{"compound": "C15H16O2S2", "space_group": "P-1", "method": "r²SCAN+rVV10", "mean C Bader volume [Å^3]": 9.7, "mean H Bader volume [Å^3]": 6.5, "mean O Bader volume [Å^3]": 14.3, "mean S Bader volume [Å^3]": 25.6}
{"compound": "Mn2IrSi", "space_group": "I-4m2", "method": "DFT (r2SCAN)", "calculated VBM–CBM gap [eV]": 0.00}
{"compound": "CuNaTe3Th", "space_group": "Cmcm, orthorhombic", "method": "r²SCAN+rVV10", "mean Na Bader volume [Å^3]": 10.8, "mean Cu Bader volume [Å^3]": 16.5, "mean Th Bader volume [Å^3]": 23.2, "mean Te Bader volume [Å^3]": 43.4}
{"compound": "BaNbO6Pa", "space_group": "P-31c, trigonal", "method": "DFT (r2SCAN)", "n(Ba 5p) per atom summed over filled states": 5.9, "occupied Ba 5p band centre relative to the VBM [eV]": -10.23, "n(Pa 6d) per atom summed over filled states": 1.6, "occupied Pa 6d band centre relative to the VBM [eV]": -2.93, "n(Pa 5f) per atom summed over filled states": 1.5, "occupied Pa 5f band centre relative to the VBM [eV]": -1.44}
{"compound": "FrGdSe2", "space_group": "R-3m, rhombohedral", "method": "r²SCAN+rVV10", "n(Gd 5d) per atom summed over filled states": 1.8, "n(Gd 4f) per atom summed over filled states": 7.1, "occupied Gd 4f band centre relative to the VBM [eV]": -4.28, "n(Se 4p) per atom summed over filled states": 4.9, "occupied Se 4p band centre relative to the VBM [eV]": -1.36}
{"compound": "AcCuPbS3", "space_group": "P2_1/m, monoclinic", "method": "r²SCAN+rVV10", "NN Cu–S separation [Å]": 2.36, "NN Pb–S separation [Å]": 2.84, "NN Ac–S separation [Å]": 3.01}
{"compound": "Ge2NiSc", "space_group": "Immm, orthorhombic", "method": "DFT (r2SCAN)", "n(Ge 4p) per atom summed over filled states": 3.0, "mean energy of the filled germanium 4p states measured from the Fermi level [eV]": -3.81}
{"compound": "BaSn2P2", "space_group": "R-3m", "method": "r²SCAN+rVV10", "average net Bader charge per Ba atom [e]": 1.29, "average net Bader charge per Sn atom [e]": 0.60, "average net Bader charge per P atom [e]": -1.25}
{"compound": "BMgPt2", "space_group": "P6_222, hexagonal", "method": "DFT (r2SCAN)", "CIELAB lightness L*": 75, "CIE 1976 a* coordinate": 4, "color parameter b*": 0.00, "CIELAB chroma C*": 4}
{"compound": "CLiNiO7S", "space_group": "P2_1, monoclinic", "method": "r²SCAN+U", "NN C–O separation [Å]": 1.23, "NN S–O separation [Å]": 1.46, "NN Li–O separation [Å]": 1.93, "NN Ni–O separation [Å]": 1.96}
{"compound": "AsAuO4", "space_group": "Cc, monoclinic", "method": "r²SCAN+rVV10 shifted to the HSE06 gap", "direct absorption edge (α = 1 μm⁻¹) [eV]": 3.79, "calculated E_onset − E_g [eV]": 0.25, "direct absorption edge (α = 10 μm⁻¹) [eV]": 4.03, "coefficient of direct absorption for 589 nm light [per μm]": 0.00, "limiting efficiency of a 0.5-micrometre-thick solar cell based on the direct absorption spectrum [%]": 0.5}
{"compound": "PaPb2S6Y", "space_group": "R3, rhombohedral", "method": "hybrid DFT (HSE06)", "calculated minimum direct energy gap [eV]": 2.86, "calculated band gap in the presence of spin-orbit coupling [eV]": 2.44, "calculated lowest direct energy gap with spin–orbit effects [eV]": 2.61}
{"compound": "AgPuF6", "space_group": "P-31c", "method": "r²SCAN+U", "mean Ag Bader volume [Å^3]": 19.0, "mean Pu Bader volume [Å^3]": 15.1, "mean F Bader volume [Å^3]": 17.2}
{"compound": "FeGa3Mn2", "space_group": "Cmce, orthorhombic", "method": "DFT (r2SCAN)", "n(Ga 4p) per atom summed over filled states": 2.5, "mean energy of the filled gallium 4p states measured from the Fermi level [eV]": -4.04}
{"compound": "Co5Ta", "space_group": "Cmmm, orthorhombic", "method": "DFT (r2SCAN)", "free-carrier plasma frequency [eV]": 3.92, "root-mean-square Fermi velocity [×10⁵ m/s]": 3.49, "λ × ρ_0 [×10⁻¹⁶ Ω m²]": 12.9, "smallest intraband plasma frequency [eV]": 2.82, "ħω_p (max) [eV]": 4.62, "best-axis ρλ [×10⁻¹⁶ Ω m²]": 9.67}
{"compound": "BaCaO6Sn2", "space_group": "Pmn2_1, orthorhombic", "method": "r²SCAN shifted to the HSE06 gap", "refractive index n (λ → ∞)": 1.97, "electronic contribution to the dielectric constant": 3.88, "n at 589 nm": 2.02, "optical anisotropy Δn in the long-wavelength limit": 0.008, "589 nm birefringence": 0.008, "constringence": 28}